Simulation summary

We ran r2SCAN on Vac_Pt× (next to 1 S and 5 Se) in Pt₂TaS₂Se₄ (Cm, #8) (calculated in a cell of 27 atoms) and found that its electronic DOS in a window of about ±0.4 eV centered on the Fermi energy is 0.288 states/eV per atom.
When Zr_Te× in a sheet of ZrTeS₄ (calculated in a cell of 36 atoms) is calculated with TM, the conduction band minimum below the vacuum level is 4.77 eV.
We ran LDA (VWN) on platinum telluride (PtTe) (R3̄m, #166) and found that its electronic DOS in a window of about ±0.4 eV centered on the Fermi energy is 0.466 states/eV per atom.
We ran r2SCAN on Pd₄SiP (I4₁/amd, #141) and found that its electronic DOS in a window of about ±0.4 eV centered on the Fermi energy is 0.547 states/eV per atom.